compound  space group  method  remark  net magnetic moment μ [μ_B/atom]
SmAgUO5  R-3m  r²SCAN  4f moments left out  0.00
Fe2CoNi3B3  Fmmm  r²SCAN  the magnetic order is undecided  0.71
In4AlP5  I-4  r²SCAN  -  0.00
HfSnF8  Cmmm  r²SCAN  -  0.00